RPBE predicts that intermetallic Pt7Cu [Fm-3m, No. 225] (remark: not checked against measurements) has a (ħω_p)² of 48.3 eV².

RPBE gives CaCu2Ge2 [I4/mmm] (remark: not checked against measurements) a squared Drude plasma frequency (ħω_p)² along a of 26.4 eV² and a square of the intraband plasma energy along the c axis of 47.2 eV².

r²SCAN gives intermetallic Al5Mo [R-3c, No. 167] (remark: not checked against measurements) a squared Drude plasma frequency (ħω_p)² along a of 15.0 eV² and a square of the intraband plasma energy along the c axis of 17.3 eV².

RPBE predicts that L11 PtCu [R-3m] (remark: not checked against measurements) has a squared Drude plasma frequency (ħω_p)² along a of 56.4 eV² and a square of the intraband plasma energy along the c axis of 23.2 eV².